Calculated properties

Compound; Symmetry; Functional; Remark; ΔH_mix relative to LaSn (Cmcm) and LaGe (Cmcm) [meV/atom]
La4Sn3Ge; Cm; BEEF-vdW; doubtful: it includes the strain energy of another functional's geometry; 18.19